## CeYCl5 (P21/m)
r2SCAN+U results
electrons per atom (filled shells, Cl 3p): 5.4
band centre from the valence band top (filled shells, Cl 3p): -5.25 eV

## CaZn3 (Pnma)
r²SCAN results
field gradient Vzz (Ca): 1.01 ×10²¹ V/m²
field gradient's asymmetry (Ca): 0.38
quadrupole coupling size (Ca): 0.993 MHz
highest NQR line (Ca): 0.210 MHz

## Ti2Ir2Cu2GaAl (P-4m2)
r²SCAN results
remark: metallic, and in good metals electrons carry most of the heat
bulk over shear modulus: 3.67
longitudinal sound speed: 5.04 km/s
transverse sound speed: 2.25 km/s
mean sound speed: 2.54 km/s
Debye temperature: 314 K
minimum lattice thermal conductivity: 0.92 W/(m K)

## Zr4Rh2N (Fd-3m)
r²SCAN results
remark: metallic, and in good metals electrons carry most of the heat
bulk over shear modulus: 2.66
longitudinal sound speed: 5.68 km/s
transverse sound speed: 2.84 km/s
mean sound speed: 3.19 km/s
Debye temperature: 369 K
minimum lattice thermal conductivity: 0.96 W/(m K)